First-principles data

Calculations on the N interstitial in monoclinic gallium oxide (neutral, 1 unpaired electron) with HSE06 yield a distance from N to O (the nearest O) of 1.32 Å, a stretching force constant between N and O (the nearest O) of 45.7 eV/Å², a distance from N to Ga (the nearest Ga) of 1.88 Å, a stretching force constant between N and Ga (the nearest Ga) of 14.7 eV/Å², a distance from N to Ga (the 2nd nearest Ga) of 1.93 Å and a stretching force constant between N and Ga (the 2nd nearest Ga) of 11.8 eV/Å².